Computed values

Sc6GeAs2Te3 in P-1, no. 2, neutral Ge-on-Sc antisite (next to 2 As, 1 Ge and 3 Te), 36 atoms per supercell, pure elements as reference | HSE06 (remark: doubtful: it includes the strain energy of another functional's geometry) | formation energy 2.90 eV